Ti5Si in Cmmm by DFT-HSE06 (remark: doubtful: the average over energy may be far from the value at the Fermi level itself, and can even change the other way) => density of electronic states g(E) within roughly 0.2 eV on either side of the Fermi level 0.512 states/eV per atom
CoRhAl in F-43m, on the lattice of CoCuAl by SOGGA => density of electronic states g(E) within roughly 0.2 eV on either side of the Fermi level 0.757 states/eV per atom, mean Fermi velocity ⟨v_F⟩ 3.442 10⁵ m/s, electron spin polarization in an energy window around E_F -57.32 %, maximum atom-resolved spin moment 1.569 μB